{"compound": "chlorine at the asymmetric Σ9 (111)/(-1-15)[1-10] tilt boundary in face-centered cubic copper", "system": "areal solute density 1/1.00 nm⁻²", "method": "r²SCAN", "remark": "not checked against measurements", "free-surface segregation energy from a substitutional site in bulk Cu (negative if bound) (solute at its most stable site on either fracture surface) [eV]": -4.10}
{"compound": "Mn at the coincidence interface of Cu(111) with Ti-terminated TiN(111)", "system": "one solute atom per 0.66 nm², matched at 4:3 surface cells, rotated by 30°, TiN strained by -2.4% and -2.4%", "method": "r²SCAN", "remark": "not checked against measurements; an idealized interface, with no sites tried inside the TiN; the conductor would break within itself first", "free-surface segregation energy from a substitutional site in bulk Cu (negative if bound) (solute on the Cu fracture surface) [eV]": -0.13}